First-principles data

crystal, system, functional, remark, result
fluorinated monoclinic HfO2(001) surface with 7.6 bridging F atoms per nm², "C atom (bonded to 3 H and N; one of 6 alike) of intact adsorbed HfCp(NMe2)3, surface coverage 0.95 nm⁻²", HSE06 ΔSCF on r2SCAN+rVV10 geometries, "not checked against measurements; one of several forms of this termination; the surface is metastable, as it has a lower form", core-level C 1s binding-energy shift (relative to C bonded to 3 H and N in gaseous HfCp(NMe2)3) -0.03 eV
α-cristobalite SiO2 (101) with silanol number α_OH = 4.9 nm⁻² (single silanols), "C atom (in C13H17O4Zr; bonded to H, 2 C and Zr; C-C 1.41 to 1.42 Å, C-Zr 2.52 Å; one of 4 alike) of the adsorbed product of the step O-Zr(MeCp)2(OMe)* + O3 → O-Zr(MeCp)(OMe)(MeCpO3)* (earlier: Zr(MeCp)2Me(OMe) binds at O-H and loses Me as CH4), surface coverage 0.61 nm⁻²", HSE06 ΔSCF on r2SCAN+rVV10 geometries, not checked against measurements; the product may have lower forms, "core-level C 1s binding-energy shift (relative to C bonded to H, 2 C and Zr in gaseous Zr(MeCp)2Me(OMe), a mean over 4 such atoms) 0.90 eV"